Q: What does MACE-MPA-0 (machine-learned potential) give for Gd₆TaO₁₂ (R3̄) (remark: without LO-TO splitting)?
A: The highest phonon wavenumber at q = 0 (without LO–TO splitting) is 702 cm-1.